Within r2SCAN+rVV10, a vacuum-separated HfO2 (001) slab containing 6 cation planes and constructed from the tetragonal structure (space group P42/nmc) (indices referred to a 3.6 × 3.6 × 5.2 Å cell, 1 O adsorbed as peroxide per 25 Å² surface cell on each side) (remark: not checked against measurements; it may have no barrier to the lower form; only metastable; the k-mesh can miss a band edge) is found to have an E_vac − E_CBM(bulk) at the surface with the higher vacuum level of 3.13 eV and an E_vac − E_CBM(bulk) at the face with the lower vacuum level of 3.02 eV.
Within one-shot HSE06 on r2SCAN+rVV10 orbitals and geometries, an unsupported 5-cation-layer (111) slab cleaved from ferroelectric o-Hf0.5Zr0.5O2 (Pca21) (P ∥ c, alternating Hf/Zr planes, 4 H2O(ads) per face and 1 H⁺ moved (P+ face → P− face) per 45 Å²) (remark: not checked against measurements; some molecules are loosely bound and turn easily; sensitive to the arrangement of H; the k-mesh can miss a band edge) is found to have a χ (bulk CBM, P⁺ surface) of 0.89 eV and an electron affinity χ of the negatively poled surface, referenced to the bulk conduction band minimum of 0.21 eV.
a free-standing (-111) film of 5 cation layers cut from monoclinic (P21/c) ZrO2 (with 2 H2O taken up on each face per 44 Å² cell) was studied in one-shot HSE06 on r2SCAN+rVV10 orbitals and geometries (remark: not checked against measurements; sensitive to the arrangement of H; the k-mesh can miss a band edge), where its average bulk-based EA of the two surfaces equals 2.04 eV.